[r2SCAN meta-GGA] amorphous InGaZnO4 of low density (5.53 g/cm³), O atom (bonded to 2 In, 1 Ga and 1 Zn; 2.57 Å from the defect) at an O vacancy holding one H (charge +1; as H on metal; the missing O was bonded to 2 In, 1 Ga and 1 Zn; nearest metals Ga at 1.8 Å, In at 2.2 Å, In at 2.6 Å, Zn at 3.6 Å and Zn at 3.7 Å) (remark: not checked against measurements; a learned potential made the glass; includes a lasting rearrangement of the glass; without the cell's charged background, about 0.2 eV higher per unit of positive charge; with the core hole its sign may differ): initial-state O 1s core-level shift (CLS) from the mean O binding energy in the defect-free film = 0.05 eV, initial-state O 1s core-level binding energy shift relative to the same atom in the defect-free structure = 0.07 eV
[r2SCAN meta-GGA] amorphous indium-gallium oxide (3:1 In:Ga), O atom (neighbours Ga at 1.83 Å (which has 4 O), In at 2.12 Å (5 O), In at 2.14 Å (6 O); 3.62 Å from the defect) at an O vacancy (charge 0; the missing O was bonded to 2 In and 1 Ga; nearest metals Ga at 1.6 Å, In at 2.0 Å, In at 2.6 Å, In at 2.9 Å and In at 3.7 Å) (remark: not checked against measurements; a learned potential made the glass; with the core hole its sign may differ): initial-state O 1s core-level shift (CLS) from the mean O binding energy in the defect-free film = -0.12 eV, initial-state O 1s core-level binding energy shift relative to the same atom in the defect-free structure = -0.54 eV
[r2SCAN meta-GGA] amorphous InGaZnO_x (In/Ga/Zn molar ratio 2/1/1), O atom (bonded to 2 In and 1 Zn; 3.16 Å from the defect) at interstitial H (charge -1; as a hydroxyl; nearest metals In at 2.5 Å, Zn at 2.5 Å, In at 2.6 Å, In at 2.6 Å and Zn at 2.7 Å) (remark: not checked against measurements; a learned potential made the glass; metals trap two of the electrons, and in HSE06 such forms are almost never as stable as charge +1; without the cell's charged background, about 0.2 eV higher per unit of positive charge; with the core hole its sign may differ): initial-state O 1s core-level shift (CLS) from the mean O binding energy in the defect-free film = -0.34 eV, initial-state O 1s core-level binding energy shift relative to the same atom in the defect-free structure = -0.22 eV
[r2SCAN meta-GGA] amorphous InGaZnO_x (In/Ga/Zn molar ratio 1/3/2), O atom (bonded to 1 In and 2 Ga; 3.51 Å from the defect) at interstitial H (charge +1; as a hydroxyl; nearest metals Ga at 2.5 Å, In at 2.6 Å, Zn at 2.7 Å, Ga at 2.9 Å and Ga at 3.3 Å) (remark: not checked against measurements; a learned potential made the glass; without the cell's charged background, about 0.2 eV higher per unit of positive charge; with the core hole its sign may differ): initial-state O 1s core-level shift (CLS) from the mean O binding energy in the defect-free film = -0.10 eV, initial-state O 1s core-level binding energy shift relative to the same atom in the defect-free structure = 0.64 eV
[r2SCAN meta-GGA] amorphous In-Ga-Zn oxide (In:Ga:Zn = 1:1:4), O atom (bonded to 4 Zn; to 1 In and 3 Zn without the defect; 2.30 Å from the defect) at interstitial H (charge -1; as a hydroxyl; nearest metals Zn at 2.5 Å, Zn at 2.6 Å, In at 2.7 Å, In at 2.8 Å and Zn at 2.9 Å) (remark: not checked against measurements; a learned potential made the glass; it may ionize in a larger cell; metals trap two of the electrons, and in HSE06 such forms are almost never as stable as charge +1; without the cell's charged background, about 0.2 eV higher per unit of positive charge; with the core hole its sign may differ): initial-state O 1s core-level shift (CLS) from the mean O binding energy in the defect-free film = -0.58 eV, initial-state O 1s core-level binding energy shift relative to the same atom in the defect-free structure = -0.69 eV
[r2SCAN meta-GGA] amorphous InGaZnO_x (In/Ga/Zn molar ratio 1/2/1), O atom (bonded to 2 In, 1 Ga and 1 Zn; 3.83 Å from the defect) at an O vacancy holding one H (charge -1; as H on metal; the missing O was bonded to 2 In and 1 Ga; nearest metals Ga at 1.6 Å, In at 1.9 Å, In at 2.3 Å, In at 3.2 Å and Zn at 3.3 Å) (remark: not checked against measurements; a learned potential made the glass; metals trap two of the electrons, and in HSE06 such forms are almost never as stable as charge +1; without the cell's charged background, about 0.2 eV higher per unit of positive charge; with the core hole its sign may differ): initial-state O 1s core-level shift (CLS) from the mean O binding energy in the defect-free film = -0.01 eV, initial-state O 1s core-level binding energy shift relative to the same atom in the defect-free structure = -0.05 eV
[r2SCAN meta-GGA] a-In2O3, O atom (bonded to 4 In; 3.66 Å from the defect) at an O vacancy holding one H (charge +1; as H on metal; the missing O was bonded to 3 In; nearest metals In at 1.6 Å, In at 2.2 Å, In at 2.4 Å, In at 3.1 Å and In at 3.8 Å) (remark: not checked against measurements; a learned potential made the glass; includes a lasting rearrangement of the glass; without the cell's charged background, about 0.2 eV higher per unit of positive charge; with the core hole its sign may differ): initial-state O 1s core-level shift (CLS) from the mean O binding energy in the defect-free film = 0.25 eV, initial-state O 1s core-level binding energy shift relative to the same atom in the defect-free structure = -0.08 eV
[r2SCAN meta-GGA] amorphous In-Ga-Zn oxide (In:Ga:Zn = 4:2:3), O atom (bonded to 1 In, 1 Ga and 1 Zn; to 2 In and 1 Ga without the defect; 3.79 Å from the defect) at an O vacancy (charge +2; the missing O was bonded to 2 In, 1 Ga and 1 Zn; nearest metals In at 2.0 Å, Zn at 2.3 Å, Ga at 2.3 Å, In at 2.7 Å and In at 3.4 Å) (remark: not checked against measurements; a learned potential made the glass; the structure isn't a minimum in HSE06; without the cell's charged background, about 0.2 eV higher per unit of positive charge; with the core hole its sign may differ): initial-state O 1s core-level shift (CLS) from the mean O binding energy in the defect-free film = 0.09 eV, initial-state O 1s core-level binding energy shift relative to the same atom in the defect-free structure = -0.09 eV
[r2SCAN meta-GGA] amorphous In-Zn oxide (In:Zn = 1:5), O atom (bonded to 4 Zn; 3.52 Å from the defect) at interstitial H (charge -1; as a hydroxyl; nearest metals Zn at 2.4 Å, Zn at 2.4 Å, Zn at 2.6 Å, Zn at 2.8 Å and Zn at 2.9 Å) (remark: not checked against measurements; a learned potential made the glass; it may ionize in a larger cell; metals trap two of the electrons, and in HSE06 such forms are almost never as stable as charge +1; includes a lasting rearrangement of the glass; without the cell's charged background, about 0.2 eV higher per unit of positive charge; with the core hole its sign may differ): initial-state O 1s core-level shift (CLS) from the mean O binding energy in the defect-free film = 0.37 eV, initial-state O 1s core-level binding energy shift relative to the same atom in the defect-free structure = 0.03 eV
[r2SCAN meta-GGA] amorphous InGaZnO_x (In/Ga/Zn molar ratio 1/1/2), O atom (neighbours Zn at 1.96 Å (which has 4 O), Zn at 2.04 Å (4 O), In at 2.15 Å (6 O), In at 2.15 Å (5 O)), no defects, quench #6 (remark: not checked against measurements; a learned potential made the glass): initial-state O 1s core-level shift (CLS) from the mean O binding energy in the defect-free film = 0.11 eV
[r2SCAN meta-GGA] amorphous InGaZnO_x (In/Ga/Zn molar ratio 3/1/2), O atom (bonded to 2 Ga and 2 Zn; 2.98 Å from the defect) at an O vacancy holding two H (charge 0; as two H on metals; the missing O was bonded to 2 In and 1 Ga; nearest metals In at 1.8 Å, Ga at 2.1 Å, In at 2.4 Å, Ga at 3.1 Å and Zn at 3.4 Å) (remark: not checked against measurements; a learned potential made the glass; includes a lasting rearrangement of the glass; with the core hole its sign may differ): initial-state O 1s core-level shift (CLS) from the mean O binding energy in the defect-free film = 0.44 eV, initial-state O 1s core-level binding energy shift relative to the same atom in the defect-free structure = 0.02 eV